r2SCAN+rVV10 predicts that a surface C atom (bonded to 3 C, and to C of the adsorbate; 0.1 Å above the adsorbate-free surface's top heavy atom) beside reacted Hf(NMe2)4 (split into C8H23HfN4 (on C) and H (on C)) on diamond(100)-2×1, clean, symmetric-dimer model (coverage 0.99 per nm²) (remark: other products may be lower) has a shortest C–C bond length of 1.53 angstrom, an upper end of the C–C bond-length range of 1.61 angstrom and a C–C_ads bond length of 1.53 angstrom.
ωB97M-V/SMD//B3LYP-D4 gives the cleavage of the Si–O bond by aqueous OH⁻ in the SiF3-OSiH3 cluster model of SiO2 (4 further explicit waters, etchant at 1 mol/L, associative path) (remark: this method missed its lab check) an overall free-energy barrier ΔG‡ (25 °C, largest climb from the reactants or any earlier minimum) of 65.8 kJ/mol and a log10 of the Eyring rate constant per bond (s⁻¹) at 25 °C and 1 M etchant of 1.3.
G0W0@ωB97X-D3(BJ)//ωB97X-D3(BJ) gives gaseous Mo(CO)2(NH3) (name: amminedicarbonylmolybdenum) (remark: not checked against measurements; a ground state's spin is unsure) an IE of occupied level 1, numbered from the top with degenerate levels merged of 6.4 eV, an IE of occupied level 2, numbered from the top with degenerate levels merged of 6.6 eV, an IE of occupied level 3, numbered from the top with degenerate levels merged of 7.1 eV, an IE of occupied level 4, numbered from the top with degenerate levels merged of 12.7 eV, an IE of occupied level 5, numbered from the top with degenerate levels merged of 13.2 eV and an IE of occupied level 6, numbered from the top with degenerate levels merged of 13.4 eV.
HSE06//r2SCAN+rVV10 gives the reaction O(surface) + H2S(g) → S(surface) + H2O(g) on initially bare rutile TiO2(110), after replacing 2.6 O per nm² by S (1.15 nm² cell) (remark: not checked against measurements; sensitive to the slab's thickness) an average reaction energy from zero to this coverage of 0.68 eV and a ΔE_r averaged over the coverage interval starting at 1.7 nm⁻² and ending at this coverage of 0.62 eV.
rev-vdW-DF2 gives the Si2H6* + Br* → SiH3SiH2* + HBr* step on the (110) facet of tetragonal-phase MoSi2 with Mo/Si termination a stretched Si-H bond length in the TS geometry (bond breaking) of 2.33 angstrom, a transition-state H–Br distance for the bond being formed of 1.50 angstrom, a TS imaginary mode frequency with a frozen slab (absolute value) of 161 cm^-1, a q_Bader(ads) at the TS of -0.52 e and a ZPE correction to the forward barrier of -0.08 eV.
DFT (r2SCAN) gives the C-O pair (interstitial C and interstitial O) in Mo (space group Im-3m) (108-site supercell) a C–O distance in the lowest-energy configuration found of 2.90 angstrom.
harmonic transition-state theory on r2SCAN+rVV10//rev-vdW-DF2 predicts that the reaction Al(acac)(CH3)* → Al(CH3)* + acac* on Al/Cu-terminated η2-CuAl(001) (axes b < c < a) (acac: acetylacetonate) (remark: the same calculation in rev-vdW-DF2 missed its lab check on barriers) has a log10 k_fwd (s⁻¹) at 200 °C of -5.5, a log10 k_fwd (s⁻¹) at 300 °C of -1.8, a log10 k_fwd (s⁻¹) at 400 °C of 0.8 and a log10 of the reverse rate constant in s⁻¹ at 300 °C, per site at unit coverages of 8.5.
r2SCAN+rVV10 predicts that the reaction C=C + HBr → C(Br)-CH of one molecule with one C=C bond in hydrogenated amorphous carbon (a-C:H, 36 at.% H, C96H54 cell) (at one 1.34 Å bond picked as typical, with the attacked C bonded to 1 H and 2 C, and the double bond's other C to 3 C at angles of 114° and 123° to the bond) (remark: the glass is a bond-switching model; the highest of 2 saddles) has a calculated HOMO–LUMO gap of the transition-state cell at Γ of 0.98 eV.
hybrid DFT (HSE06) gives scandium substituting for niobium in ζ-niobium pentoxide (remark: less sure for a partly filled d or f shell; the host's gap is unsure) an E(0/2-) - E_VBM of 1.25 eV and an E_CBM - E(0/2-) of 2.83 eV.
DLPNO-CCSD(T)/CBS//B3LYP-D4 plus ωB97M-V/SMD solvation gives the splitting of the Si–Si linkage in SiH2F-SiH3 (a molecular model of silicon) by the combined action of HF and H3O⁺ in water (3 further explicit waters, etchant at 1 mol/L, its parts already together, associative path) (remark: this method missed its lab check) an overall free-energy barrier ΔG‡ (25 °C, largest climb from the reactants or any earlier minimum) of 125.4 kJ/mol and a per-bond log10 TST rate (rate in s⁻¹) for 1 M preassociated etchant at T = 25 °C of -9.2.
r2SCAN+rVV10 predicts that the band of the bend of NH bonded to two Si (the lower in wavenumber of 2 such; 3 modes per cell) at the reacting site before the step N-H* + HfBr4 → N-HfBr3* + HBr on β-Si3N4(0001) with 6.0 NH2 and 6.0 NH per nm² (1.5 nm² cell) (remark: not checked against measurements) has an IR band intensity per simulation cell (electric field along the surface normal) of 1.6 km/mol.
r2SCAN+rVV10//rev-vdW-DF2 gives Si3H8* dissociation to SiH3SiH2* and SiH3* on the Si-terminated Mo3Si(110) surface at a precoverage of 14.8 F nm⁻² (1.35 nm² cell) (remark: the same calculation in rev-vdW-DF2 missed its lab check on clean surfaces' barriers; the layer has a lower arrangement that the search missed; the surface itself rearranges; counts from the reactant's rearranged layer; the top may be too high, as its layer is in a higher form than the reactant's; may include a further rebuilding of the surface; the barrier may be too low, as DFT didn't follow the whole path; an earlier saddle may be higher; it binds differently on the clean surface) a TS energy shift, covered minus clean surface, gas-referenced of 4.35 eV.